Calculated properties

Q: What does DFT-PBEsol give for a neutral fluorine monovacancy (VF) in Mg2LaTe3F (P-6m2) (biaxial ε_∥ = +1.6%, (0001) plane in the ordered lattice's basis, cell size 28 atoms, μ_i at pure-element values) (remark: doubtful)?
A: The defect formation enthalpy ΔH_f is 5.5 eV.

Q: What does DFT-PBEsol give for a neutral antimony-on-phosphorus antisite defect (SbP) in Na4Mg4Sb3P (Cm) (48-atom cell, μ_i = μ_i(pure element))?
A: The defect formation enthalpy ΔH_f is 0.0 eV.

Task: estimate the r2SCAN+D3(BJ)-ATM result for a neutral Sn vacancy in SnGeO4 (Cmmm) (24-atom cell, from the pure elements).
Answer: defect formation enthalpy ΔH_f 12.1 eV

Q: What does PBE+D3(BJ) give for a neutral native sulfur interstitial (S_{i}) in rock-salt MgS (32-atom cell, Mg-rich growth conditions) (remark: doubtful: it includes the strain energy of another functional's geometry)?
A: The defect formation enthalpy ΔH_f is 5.6 eV.

Task: estimate the PET-MAD-S 1.6 (machine-learned potential) result for a neutral tin monovacancy (VSn) in D019 Ti3Sn (24-atom cell, Sn-rich growth conditions).
Answer: defect formation enthalpy ΔH_f 3.8 eV

Q: What does DFT (r2SCAN) give for a neutral aluminum monovacancy (VAl) (site 4 of 4) in Ga4Al4P3As5 (Pm) (32-atom cell, μ_i = μ_i(pure element)) (remark: doubtful: it includes the strain energy of another functional's geometry)?
A: The defect formation enthalpy ΔH_f is 4.9 eV.

Q: What does DFT-PBEsol give for a neutral nickel monovacancy (VNi) in Heusler Ni2ZnGe (32-atom cell, μ_i = μ_i(pure element))?
A: The defect formation enthalpy ΔH_f is 0.3 eV.

Q: What does vdW-DF give for a neutral indium monovacancy (VIn) in rhombohedral In2O3 (30-atom cell, O-rich growth conditions) (remark: doubtful: it includes the strain energy of another functional's geometry)?
A: The defect formation enthalpy ΔH_f is 4.3 eV.